First-principles data

Within DD-PBE0 on HSE06 geometries, interstitial rhodium (Rh_i) in baddeleyite-type HfO2 (defect charge +2, electron spin 1/2, point symmetry close to C_i) is found to have an integrated spin density summed over all Hf sites of 0.00 electrons, an integrated spin density summed over all O sites of 0.19 electrons and an integrated spin density summed over all Rh sites of 0.81 electrons.